DFT results

When AgNi2In [#194] is calculated with r2SCAN+rVV10, the cell volume per atom is 14.9 A^3/atom.